orthorhombic InAl2As2Sb (Imm2), neutral H interstitial, 30-atom cell | r2SCAN | largest shift of a host atom 0.462 Å
WMo2Si6 (C222), (001) surface, 13.2 Å film | r2SCAN | mean distance to the nearest neighbour 2.505 Å | distance between the film's outermost nuclei 11.06 Å | shortest distance between two atoms 2.430 Å
tetragonal FeO (P42/mmc) | PBE (remark: not the ground state) | lattice constant a 2.794 Å | lattice constant c 5.205 Å | density 5.874 g/cm³ | mean distance to the nearest neighbour 1.909 Å | mean distance from Fe to its 4 nearest neighbours 1.909 Å; vs experiment: FeO (wuestite, Fm-3m): density 6 g/cm³
orthorhombic Ti2CuAl (Pmmm), neutral antisite Ti on the Cu sublattice, 32-atom cell, from the pure elements | PET-MAD-S 1.6 (machine-learned potential) | formation energy 0.6 eV